{"compound": "intermediate in the gas-phase ligand-exchange reaction CoCl₂ + Al(CH₃)₃ → Co(CH₃)Cl + Al(CH₃)₂Cl", "system": "quartet, with both the old and the new bonds", "method": "ωB97X-D3(BJ)", "Co-Cl distance (bond that the reaction breaks) [Å]": 2.39, "Co-Cl Mayer bond order (bond that the reaction breaks)": 0.49, "Al-C distance (bond that the reaction breaks) [Å]": 2.04, "Al-C Mayer bond order (bond that the reaction breaks)": 0.75, "Co-C distance (bond that the reaction forms) [Å]": 2.29, "Co-C Mayer bond order (bond that the reaction forms)": 0.40}